Computed values

Experiment gives MgSe (zinc blende, F-43m) a band gap of 4.05 eV (300 K).
Task: estimate the hybrid DFT (HSE06) result for NaCl-type magnesium selenide.
Answer: calculated band gap 2.7 eV

Task: estimate the hybrid DFT (HSE06) result for As7P in R3m.
Answer: calculated band gap 0.0 eV

Q: What does an optimally tuned hybrid with spin-orbit coupling give for orthorhombic La3InO6 in Cmc2_1?
A: The calculated band gap is 4.8 eV.

Q: What does HSE06+D3 give for RhPd4In4Ga in R3m?
A: The calculated band gap is 0.0 eV.

When SiO2 (phase not stated) is measured, the band gap is 9.0 eV (300 K).
Q: What does hybrid DFT (HSE06) give for orthorhombic silica (SiO2) in I222?
A: The calculated band gap is 7.5 eV.

Q: What does hybrid DFT (HSE06) give for monoclinic barium orthogermanate (Ba2GeO4) in C2/m?
A: The calculated band gap is 5.5 eV.

Task: estimate the r2SCAN+rVV10 result for monoclinic ordered SiSe1.5S0.5 in C2.
Answer: calculated band gap 2.8 eV

Task: estimate the evGW0 result for Si4CS6 in F-43m.
Answer: calculated band gap 3.1 eV

Q: What does hybrid DFT (HSE06) give for triclinic Sr3SnNb8O24 in P-1?
A: The calculated band gap is 3.0 eV.

Task: estimate the hybrid DFT (HSE06) result for Mn5Ge4O18 in C2/m.
Answer: calculated band gap 3.5 eV

Q: What does hybrid DFT (HSE06) give for Ga(OH)2Cl in P21/c?
A: The calculated band gap is 5.6 eV.

Task: estimate the hybrid DFT (HSE06) result for rhombohedral Tl2CdO2 in R-3m.
Answer: calculated band gap 1.1 eV

Q: What does hybrid DFT (HSE06) give for rhombohedral Bi4Sb3Br21 in R3?
A: The calculated band gap is 2.3 eV.

Task: estimate the DFT (r2SCAN) result for orthorhombic VWSn in Cmcm.
Answer: calculated band gap 0.0 eV

Q: What does hybrid DFT (HSE06) give for rhombohedral Be2TiO4 in R-3?
A: The calculated band gap is 5.5 eV.

Q: What does hybrid DFT (HSE06) give for sinoite (disilicon dinitride oxide)?
A: The calculated band gap is 6.6 eV.

Task: estimate the hybrid DFT (HSE06) result for β-VTeO4 in P21/c.
Answer: calculated band gap 3.5 eV

Q: What does DD-RSH-CAM with spin-orbit coupling give for hexagonal Rb2Si4O9 in P6_3/m?
A: The calculated band gap is 9.2 eV.

Task: estimate the DD-r2SCANH with spin-orbit coupling result for trigonal BaYHO2 in P3_221.
Answer: calculated band gap 6.2 eV

Q: What does r2SCAN+rVV10 give for K2GaAlTe4 in I-42m?
A: The calculated band gap is 1.4 eV.

Q: What does hybrid DFT (HSE06) give for tetragonal KLa2InO5 in I4/mcm?
A: The calculated band gap is 3.9 eV.

Q: What does DD-r2SCANH with spin-orbit coupling give for MoTe2OF5 in P-1?
A: The calculated band gap is 2.5 eV.

Q: What does DFT (r2SCAN) give for BaCa8La2Y2Hf16Cu6Te13 in P4/mmm?
A: The calculated band gap is 0.0 eV.

Task: estimate the hybrid DFT (HSE06) result for Ba5Ru2O9Cl2 in P63/mmc.
Answer: calculated band gap 2.8 eV